According to transition-state theory on RPBE, a single molybdenum adatom on Cu(100) whose surface layer is a quarter Mn (remark: not checked against measurements; functionals disagree on its spin; the added element's arrangement is assumed; the prefactor is assumed, and may be tenfold off) has a Γ$_{ex}$ per path for adatom exchange with a surface atom at 25 °C of 22 s⁻¹, a Γ$_{ex}$ per path for adatom exchange with a surface atom at 100 °C of 5600 s⁻¹, a Γ$_{ex}$ per path for adatom exchange with a surface atom at 250 °C of 3.3e+06 s⁻¹ and a Γ$_{ex}$ per path for adatom exchange with a surface atom at 400 °C of 1.2e+08 s⁻¹.